| crystal | space group | case | theory | ΔE_sub [eV] |
|---|---|---|---|---|
| Rh4SbSn3Sr2 | C222, no. 21 | Ga-for-Sn substitution (5-fold site), site fraction 1/9 | PET-OMat-S (machine-learned potential) | 0.06 |
| B2V3 | P4/mbm, no. 127 | As-for-vanadium substitution (12-fold site), site fraction 1/18 | HSE06 | 1.85 |